At the vdW-DF2 level, a (110)-oriented surface of Ti5Pd3 (No. 123) (10.2 Å thick film) shows a calculated band gap of 0.0 eV.
At the hybrid DFT (HSE06) level, a neutral O vacancy in Ti8C5O3 (R-3m) (32-atom cell) shows a density of states within about 0.4 eV of the Fermi level of 0.259 states/eV per atom.
According to DD-r²SCANH, a neutral S-site vacancy in LaSF (No. 194) (24-atom simulation cell) (remark: doubtful) has a net spin moment of the cell of 0.250 μB and a largest spin moment on one atom of 0.008 μB.
At the HSEsol level, a (100)-oriented surface of BaCaZn (No. 129) (9.6 Å thick film) (remark: doubtful) shows a density of states within about 0.2 eV of the Fermi level of 0.839 states/eV per atom.
According to r²SCAN+SOC, a (110)-oriented surface of Ti3Ru (No. 123) (6.4 Å thick film) has a work function of 4.3 eV.
At the DFT (r2SCAN) level, a neutral As vacancy (9-fold site) in ScRh6As4 (P-6m2) (33-atom cell) shows a mean outward shift of the defect site's first shell of neighbours of -0.096 Å and a largest shift of a host atom of 0.238 Å.
At the DFT (r2SCAN) level, LiMgCu12Al2 (Imm2) shows a mean distance from Li to its 12 nearest neighbours of 2.568 Å.
According to DFT-LDA, Sn substituting for Ga in Sc6InGa (P4/mmm) (1 in 4) (remark: doubtful: it includes the strain energy of another functional's geometry) has a substitution energy of -0.5 eV.
According to r²SCAN+SOC, Zr2Pt2AlBi (No. 122) has a hole mass (harmonic mean over directions) of 0.588 m_e.
According to PET-MAD-S 1.6 (machine-learned potential), Ga substituting for Ge in LaZrGe (I4/mmm) (1 in 10) has a substitution energy of 0.9 eV.
According to DFT (PBEsol), a substitutional Cd impurity at the Ga site in Mg4In5Ga (No. 123) (1/4 substitution) has a density of states within about 0.4 eV of the Fermi level of 0.376 states/eV per atom.
According to DFT-LDA, a substitutional Cr impurity at the Mn site in L21 MnCo2Ge (12.5% Cr substitution) has a density of states within about 0.4 eV of the Fermi level of 0.554 states/eV per atom, a spin polarisation near the Fermi level of 31.28 %, a net spin moment of the cell of 38.99 μB and a largest spin moment on one atom of 2.914 μB.
According to SevenNet-l3i5 (machine-learned potential), Y6In2NO (No. 225) has a formation energy of -1.3 eV per atom.
At the SevenNet-0+D3(BJ) (machine-learned potential) level, V substituting for Hf (site 2 of 3) in Hf3ZrS5Se3 (P3m1) (1 in 9) shows a substitution energy of 2.7 eV.
At the DFT (r2SCAN) level, the (11-20) surface of SrRh2O6 (P-31m) (7.8 Å film) shows a net magnetic moment of 0.1 μB per atom.
At the HISS level, Ca4In3 (R-3) shows a density of states within about 0.4 eV of the Fermi level of 0.379 states/eV per atom.
According to r²SCAN+D3(BJ), a neutral Mg vacancy (next to 6 Mg, 4 Sc and 2 Zr) in Mg3ScZr2 (C2/m) (36-atom cell) has a density of states within about 0.4 eV of the Fermi level of 0.888 states/eV per atom.
At the DFT (PBEsol) level, a neutral Y-site vacancy in CaYAgAl (No. 216) (32-site supercell, all Δμ = 0 relative to the elemental phases) shows a formation energy of 2.6 eV.
According to DFT-LDA, a (001)-oriented surface of VO2(R) (5.6 Å thick film) has a net magnetic moment of 0.3 μB per atom.
According to PET-MAD-S 1.6 (machine-learned potential), a neutral Sn-site vacancy (site 1 of 3) in BaSn5Te6 (No. 12) (36-site supercell, all Δμ = 0 relative to the elemental phases) has a formation energy of 0.7 eV.
At the DFT (r2SCAN) level, ScCuIn (No. 194) shows a lattice constant a of 4.500 Å and a lattice constant c of 6.397 Å.
According to hybrid DFT (HSE06), a neutral Pt vacancy (9-fold site) in CaPt3P (Pm) (30-atom cell) has a density of states within about 0.4 eV of the Fermi level of 0.366 states/eV per atom.
According to DFT (PBEsol), a (100)-oriented surface of Mg2C3 (No. 58) (10.5 Å thick film) has a surface energy of 1.5 J/m².
At the DFT (r2SCAN) level, a neutral Si-site vacancy (site 4 of 7) in Sn5Si7 (No. 25) (24-atom supercell, Sn-rich conditions) shows a formation energy of 2.7 eV.
According to DFT (r2SCAN), the (101) surface of Sr4Zn (I4/m) (7.5 Å film) has a surface energy of 0.5 J/m².
At the DFT (PBEsol) level, neutral antisite Hf on the Mn sublattice in MgMnHfSe4 (No. 74) (28-atom simulation cell) shows a mean outward shift of the defect site's first shell of neighbours of 0.024 Å and a largest shift of a host atom of 0.114 Å.
According to DFT (PBEsol), a (001)-oriented surface of scheelite LuNbO4 (5.4 Å thick film) has an ionization potential of 7.4 eV.
At the DFT-LDA level, a (110)-oriented surface of ScIrBi (No. 216) (4.5 Å thick film) shows a density of states within about 0.2 eV of the Fermi level of 1.010 states/eV per atom.
According to vdW-DF-cx, a (010)-oriented surface of CrIrNi (No. 11) (10.4 Å thick film) has a density of states within about 0.2 eV of the Fermi level of 0.983 states/eV per atom.
At the SevenNet-0 (machine-learned potential) level, Ca4MgNbO6 (No. 12) shows a transverse speed of sound in a polycrystal of 3.792 km/s and an elastic Debye temperature of 538.4 K.
At the DFT (PBEsol) level, MoCo2Pt (No. 119) shows a net magnetic moment of 0.4 μB per atom.
At the rev-vdW-DF2 level, Ga substituting for Al in Nb3Al2C (P4132) (1 in 8) shows a calculated gap between filled and empty levels of 0.000 eV.